cubic CaNi7O12 (space group Im-3, #204)
functional: HSE06
calculated Eg (one spin channel): 3.07 eV